Compound; Symmetry; Method; Result
BaGe₂F₆; C2/c; r2SCAN; "electrons per atom (filled shells, Ba 5p) 6.0; band centre from the valence band top (filled shells, Ba 5p) -10.82 eV; electrons per atom (filled shells, Ge 4s) 1.6; band centre from the valence band top (filled shells, Ge 4s) -3.68 eV; electrons per atom (filled shells, Ge 4p) 1.0; band centre from the valence band top (filled shells, Ge 4p) -3.07 eV"
GaTaO₄ (gallium tantalate); Pna2₁; r2SCAN; "electrons per atom (filled shells, O 2p) 4.9; band centre from the valence band top (filled shells, O 2p) -2.37 eV"
ZnCd₇Te₈; F-43m; r²SCAN+rVV10; "electrons per atom (filled shells, Cd 4d) 10; band centre from the valence band top (filled shells, Cd 4d) -8.33 eV; electrons per atom (filled shells, Zn 3d) 10; band centre from the valence band top (filled shells, Zn 3d) -6.80 eV; electrons per atom (filled shells, Te 5s) 1.9; band centre from the valence band top (filled shells, Te 5s) -10.83 eV"
C17H10ClF4N3; P-1; r²SCAN+rVV10; "electrons per atom (filled shells, Cl 3p) 5.1; band centre from the valence band top (filled shells, Cl 3p) -3.26 eV; electrons per atom (filled shells, F 2p) 5.2; band centre from the valence band top (filled shells, F 2p) -6.51 eV"
Zn₄Pt₃Pd; I4/mmm; r2SCAN; "electrons per atom (filled shells, Pd 4d) 9.5; band centre from the Fermi level (filled shells, Pd 4d) -3.22 eV; electrons per atom (filled shells, Pt 5d) 9.3; band centre from the Fermi level (filled shells, Pt 5d) -3.40 eV; electrons per atom (filled shells, Zn 3d) 10; band centre from the Fermi level (filled shells, Zn 3d) -7.43 eV"
CaBaSi₄; Pbam; r2SCAN; "electrons per atom (filled shells, Ba 5p) 6.0; band centre from the Fermi level (filled shells, Ba 5p) -13.92 eV; electrons per atom (filled shells, Si 3p) 3.2; band centre from the Fermi level (filled shells, Si 3p) -3.75 eV"
Nb₂Ti₃B₆; Cmmm; r2SCAN; "electrons per atom (filled shells, Ti 3d) 2.8; band centre from the Fermi level (filled shells, Ti 3d) -2.09 eV; electrons per atom (filled shells, Nb 4d) 4.1; band centre from the Fermi level (filled shells, Nb 4d) -2.60 eV; electrons per atom (filled shells, B 2p) 2.6; band centre from the Fermi level (filled shells, B 2p) -4.02 eV"
GaCu₃Ca₃; C2/m; r2SCAN; "electrons per atom (filled shells, Cu 3d) 9.8; band centre from the Fermi level (filled shells, Cu 3d) -3.04 eV; electrons per atom (filled shells, Ga 4s) 1.6; band centre from the Fermi level (filled shells, Ga 4s) -6.10 eV; electrons per atom (filled shells, Ga 4p) 3.0; band centre from the Fermi level (filled shells, Ga 4p) -2.23 eV"
Zn₂Au; Cmcm; r2SCAN; "electrons per atom (filled shells, Au 5d) 9.8; band centre from the Fermi level (filled shells, Au 5d) -5.46 eV; electrons per atom (filled shells, Zn 3d) 10; band centre from the Fermi level (filled shells, Zn 3d) -8.01 eV"
SnCoSc₃; P6₃/mmc; r2SCAN; "electrons per atom (filled shells, Sc 3d) 1.9; band centre from the Fermi level (filled shells, Sc 3d) -1.80 eV; electrons per atom (filled shells, Co 3d) 8.0; band centre from the Fermi level (filled shells, Co 3d) -2.10 eV; electrons per atom (filled shells, Sn 5s) 1.5; band centre from the Fermi level (filled shells, Sn 5s) -7.62 eV"
YbPbF₅; C2/c; r2SCAN; "electrons per atom (filled shells, Pb 6s) 1.8; band centre from the valence band top (filled shells, Pb 6s) -4.49 eV; electrons per atom (filled shells, Pb 6p) 0.6; band centre from the valence band top (filled shells, Pb 6p) -3.75 eV; electrons per atom (filled shells, Yb 5d) 1.0; band centre from the valence band top (filled shells, Yb 5d) -3.98 eV"
Yb₂OS₂; P2₁/c; r2SCAN; "electrons per atom (filled shells, S 3p) 4.6; band centre from the Fermi level (filled shells, S 3p) -1.96 eV"
CrKAs₂OSe₆; C2; r²SCAN+rVV10; "electrons per atom (filled shells, As 4p) 1.9; band centre from the valence band top (filled shells, As 4p) -4.73 eV; electrons per atom (filled shells, O 2p) 4.8; band centre from the valence band top (filled shells, O 2p) -4.73 eV; electrons per atom (filled shells, Se 4p) 4.4; band centre from the valence band top (filled shells, Se 4p) -2.10 eV"
Sr2Cu2ZnO2S2; I4/mmm; r2SCAN; "electrons per atom (filled shells, S 3p) 5.2; band centre from the valence band top (filled shells, S 3p) -4.07 eV"
Ga₇Cu₅Ca; Imm2; r2SCAN; "electrons per atom (filled shells, Cu 3d) 9.7; band centre from the Fermi level (filled shells, Cu 3d) -3.71 eV; electrons per atom (filled shells, Ga 4s) 1.2; band centre from the Fermi level (filled shells, Ga 4s) -6.63 eV; electrons per atom (filled shells, Ga 4p) 2.4; band centre from the Fermi level (filled shells, Ga 4p) -4.08 eV"
C8H24Cl2N2Si4; P21/c; r²SCAN+rVV10; "electrons per atom (filled shells, C 2p) 3.7; band centre from the valence band top (filled shells, C 2p) -3.56 eV; electrons per atom (filled shells, Cl 3p) 5.4; band centre from the valence band top (filled shells, Cl 3p) -2.07 eV"
Pt₇Sm₃Sb₄; C2/m; r2SCAN; "electrons per atom (filled shells, Sm 5d) 2.2; band centre from the Fermi level (filled shells, Sm 5d) -3.08 eV; electrons per atom (filled shells, Pt 5d) 9.0; band centre from the Fermi level (filled shells, Pt 5d) -3.52 eV; electrons per atom (filled shells, Sb 5s) 1.6; band centre from the Fermi level (filled shells, Sb 5s) -10.23 eV"
PdMgSm; P-62m; r2SCAN; "electrons per atom (filled shells, Sm 5d) 2.3; band centre from the Fermi level (filled shells, Sm 5d) -2.00 eV; electrons per atom (filled shells, Pd 4d) 9.4; band centre from the Fermi level (filled shells, Pd 4d) -3.42 eV"
Pt₂Co; Pnma; r2SCAN; "electrons per atom (filled shells, Co 3d) 7.6; band centre from the Fermi level (filled shells, Co 3d) -2.80 eV; electrons per atom (filled shells, Pt 5d) 9.0; band centre from the Fermi level (filled shells, Pt 5d) -3.66 eV"
CuSrP₂; Fmm2; r2SCAN; "electrons per atom (filled shells, Cu 3d) 9.7; band centre from the Fermi level (filled shells, Cu 3d) -3.17 eV; electrons per atom (filled shells, P 3p) 4.1; band centre from the Fermi level (filled shells, P 3p) -2.90 eV"
TiCu₂Te₃; C2/m; r2SCAN; "electrons per atom (filled shells, Cu 3d) 9.8; band centre from the Fermi level (filled shells, Cu 3d) -3.05 eV; electrons per atom (filled shells, Ti 3d) 2.8; band centre from the Fermi level (filled shells, Ti 3d) -2.31 eV; electrons per atom (filled shells, Te 5s) 1.8; band centre from the Fermi level (filled shells, Te 5s) -11.74 eV"
Y4Rh3Au; P4/mmm; r2SCAN; "electrons per atom (filled shells, Y 4d) 2.0; band centre from the Fermi level (filled shells, Y 4d) -2.51 eV; electrons per atom (filled shells, Rh 4d) 8.4; band centre from the Fermi level (filled shells, Rh 4d) -2.39 eV; electrons per atom (filled shells, Au 5d) 9.5; band centre from the Fermi level (filled shells, Au 5d) -5.43 eV"
InAgBaTe₃; P2₁/m; r²SCAN+rVV10; "electrons per atom (filled shells, Ag 4d) 9.9; band centre from the valence band top (filled shells, Ag 4d) -4.01 eV; electrons per atom (filled shells, Ba 5p) 6.0; band centre from the valence band top (filled shells, Ba 5p) -13.47 eV; electrons per atom (filled shells, In 5s) 1.1; band centre from the valence band top (filled shells, In 5s) -6.20 eV"
Cs3Gd(PO4)2; P21; r2SCAN; "electrons per atom (filled shells, P 3p) 1.1; band centre from the valence band top (filled shells, P 3p) -4.47 eV; electrons per atom (filled shells, O 2p) 5.1; band centre from the valence band top (filled shells, O 2p) -2.19 eV"